When a Ga atom (bonded to 4 O; to 5 O without the defect; 2.13 Å from the defect) at an O vacancy (charge 0; the missing O was bonded to 3 Ga; nearest metals Ga at 1.5 Å, Ga at 1.8 Å, Ga at 2.1 Å, Ga at 3.2 Å and Ga at 3.5 Å) in amorphous InGaO_x (In/Ga = 1/5) is calculated with DFT (r2SCAN) (remark: such values missed their lab check; a learned potential made the glass), the ⁷¹Ga C_Q is -20.1 MHz and the quadrupole asymmetry parameter η is 0.69.
When a Ga atom (bonded to 4 O; 2.60 Å from the defect) at interstitial H (charge -1; as a hydroxyl; nearest metals Zn at 2.2 Å, Ga at 2.4 Å, Ga at 2.6 Å, In at 2.7 Å and Ga at 3.1 Å) in amorphous-phase InGaZnO4 is calculated with LAK on r2SCAN geometries (remark: such values missed their lab check; a learned potential made the glass; the structure isn't a minimum in HSE06; metals trap two of the electrons, and in HSE06 such forms are almost never as stable as charge +1; includes a lasting rearrangement of the glass), the ⁷¹Ga C_Q is -10.8 MHz.
We ran DFT (r2SCAN) on a Ga atom (bonded to 5 O at 1.84 to 2.01 Å) in amorphous GaZnO_x (Ga/Zn = 1/2) (defect-free, quenched sample 1) (remark: such values missed their lab check; a learned potential made the glass) and found that its ⁷¹Ga C_Q is 10.4 MHz and its quadrupole asymmetry parameter η is 0.56.
We ran DFT (r2SCAN) on a Ga atom (bonded to 4 O; 2.27 Å from the defect) at interstitial H (charge +1; as a hydroxyl; nearest metals Ga at 2.3 Å, Zn at 2.5 Å, Ga at 2.5 Å, Ga at 2.5 Å and Zn at 2.8 Å) in a-InGaZnO (In:Ga:Zn = 1:4:1) (remark: such values missed their lab check; a learned potential made the glass) and found that its ⁷¹Ga C_Q is 24.6 MHz and its quadrupole asymmetry parameter η is 0.42.
We ran r2SCAN with semicore states on a Ga atom (bonded to 4 O at 1.78 to 1.87 Å) in a-InGaZnO (In:Ga:Zn = 1:1:4) (defect-free, quenched sample 4) (remark: such values missed their lab check; a learned potential made the glass) and found that its ⁷¹Ga C_Q is -18.5 MHz.
We ran r2SCAN with semicore states on a Ga atom (bonded to 4 O at 1.80 to 1.93 Å) in amorphous In-Ga-Zn oxide (In:Ga:Zn = 2:3:1) (defect-free, quenched sample 2) (remark: such values missed their lab check; a learned potential made the glass) and found that its ⁷¹Ga C_Q is 25.1 MHz.
When a Ga atom (bonded to 4 O; 4.00 Å from the defect) at an O vacancy (charge +2; the missing O was bonded to 4 In; nearest metals In at 2.4 Å, In at 2.5 Å, In at 2.6 Å, In at 3.1 Å and In at 3.2 Å) in amorphous In-Ga oxide (In:Ga = 3:1) is calculated with DFT (r2SCAN) (remark: such values missed their lab check; a learned potential made the glass; includes a lasting rearrangement of the glass), the ⁷¹Ga C_Q is -13.1 MHz and the quadrupole asymmetry parameter η is 0.51.
We ran r2SCAN with semicore states on a Ga atom (bonded to 4 O at 1.82 to 1.92 Å) in amorphous Ga2O3 (defect-free, quenched sample 4) (remark: such values missed their lab check; a learned potential made the glass; the sign means little, as η is near 1) and found that its ⁷¹Ga C_Q is -21.4 MHz.
We ran LAK on r2SCAN geometries on a Ga atom (neighbours O at 1.80, 1.83, 1.87 and 1.92 Å; nearest metal Ga at 2.93 Å; 1.91 Å from the defect) at an O vacancy (charge +2; the missing O was bonded to 1 In and 2 Ga; nearest metals Ga at 1.7 Å, Ga at 1.9 Å, In at 2.2 Å, In at 3.2 Å and Ga at 3.5 Å) in amorphous InGaO_x (In/Ga = 1/2) (remark: such values missed their lab check; a learned potential made the glass) and found that its ⁷¹Ga C_Q is -17.7 MHz and its quadrupole asymmetry parameter η is 0.81.
We ran DFT (r2SCAN) on a Ga atom (bonded to 4 O at 1.82 to 1.90 Å) in a-InGaZnO (In:Ga:Zn = 1:3:2) (defect-free, quenched sample 7) (remark: such values missed their lab check; a learned potential made the glass) and found that its ⁷¹Ga C_Q is 17.1 MHz and its quadrupole asymmetry parameter η is 0.47.
When a Ga atom (neighbours O at 1.82, 1.85 and 1.86 Å; H at 1.60 Å; nearest metal Ga at 3.05 Å; 1.6 Å from the defect) at interstitial H (charge -1; as H on metal; nearest metals Ga at 1.6 Å, In at 1.9 Å, Ga at 2.7 Å, In at 2.9 Å and Ga at 3.0 Å) in amorphous InGaO_x (In/Ga = 1/1) is calculated with DFT (r2SCAN) (remark: such values missed their lab check; a learned potential made the glass; usually not the lowest form at this charge), the ⁷¹Ga C_Q is 16.4 MHz and the quadrupole asymmetry parameter η is 0.20.
When a Ga atom (bonded to 5 O; 3.77 Å from the defect) at an O vacancy (charge 0; the missing O was bonded to 1 In, 2 Ga and 1 Zn; nearest metals Ga at 1.6 Å, In at 1.7 Å, Ga at 2.5 Å, Zn at 2.6 Å and In at 3.8 Å) in a-InGaZnO (In:Ga:Zn = 1:2:1) is calculated with DFT (r2SCAN) (remark: such values missed their lab check; a learned potential made the glass), the ⁷¹Ga C_Q is -13.7 MHz and the quadrupole asymmetry parameter η is 0.58.
When a Ga atom (bonded to 4 O at 1.80 to 1.88 Å) in amorphous In-Ga-Zn oxide (In:Ga:Zn = 3:2:1) (defect-free, quenched sample 2) is calculated with r2SCAN with semicore states (remark: such values missed their lab check; a learned potential made the glass), the ⁷¹Ga C_Q is 19.8 MHz.
When a Ga atom (bonded to 4 O at 1.81 to 1.88 Å) in amorphous In-Ga-Zn oxide (In:Ga:Zn = 2:1:1) (defect-free, quenched sample 6) is calculated with DFT (r2SCAN) (remark: such values missed their lab check; a learned potential made the glass), the ⁷¹Ga C_Q is 11.7 MHz and the quadrupole asymmetry parameter η is 0.40.
We ran HSE06 on r2SCAN geometries on a Ga atom (bonded to 5 O; 3.33 Å from the defect) at interstitial H (charge +1; as a hydroxyl; nearest metals Ga at 2.3 Å, Ga at 2.3 Å, Zn at 2.7 Å, In at 2.8 Å and Zn at 3.0 Å) in amorphous In-Ga-Zn oxide (In:Ga:Zn = 2:1:2) (remark: such values missed their lab check; a learned potential made the glass) and found that its ⁷¹Ga C_Q is 14.9 MHz.
We ran LAK on r2SCAN geometries on a Ga atom (bonded to 4 O at 1.84 to 1.90 Å) in amorphous In-Ga-Zn oxide (In:Ga:Zn = 2:2:1) (defect-free, quenched sample 8) (remark: such values missed their lab check; a learned potential made the glass; the sign means little, as η is near 1) and found that its ⁷¹Ga C_Q is 10.0 MHz.
We ran HSE06 on r2SCAN geometries on a Ga atom (neighbours O at 1.87, 1.89, 1.92, 2.05 and 2.18 Å; nearest metal Zn at 3.08 Å; 2.62 Å from the defect) at interstitial H (charge +1; as a hydroxyl; nearest metals Ga at 2.4 Å, Zn at 2.4 Å, Ga at 2.6 Å, Ga at 3.1 Å and Ga at 3.2 Å) in amorphous GaZnO_x (Ga/Zn = 5/1) (remark: such values missed their lab check; a learned potential made the glass) and found that its ⁷¹Ga C_Q is 16.7 MHz and its quadrupole asymmetry parameter η is 0.01.
We ran DFT (r2SCAN) on a Ga atom (bonded to 4 O; 3.89 Å from the defect) at an O vacancy (charge +2; the missing O was bonded to 2 Ga and 1 Zn; nearest metals Ga at 1.9 Å, Ga at 2.0 Å, Zn at 2.2 Å, Zn at 3.1 Å and Ga at 3.2 Å) in amorphous GaZnO_x (Ga/Zn = 1/1) (remark: such values missed their lab check; a learned potential made the glass) and found that its ⁷¹Ga C_Q is 12.3 MHz and its quadrupole asymmetry parameter η is 0.70.
We ran HSE06 on r2SCAN geometries on a Ga atom (bonded to 4 O; 3.59 Å from the defect) at interstitial H (charge +1; as a hydroxyl; nearest metals Zn at 2.4 Å, In at 2.4 Å, In at 2.7 Å, In at 2.8 Å and In at 3.0 Å) in amorphous In-Ga-Zn oxide (In:Ga:Zn = 4:2:3) (remark: such values missed their lab check; a learned potential made the glass) and found that its ⁷¹Ga C_Q is -9.9 MHz.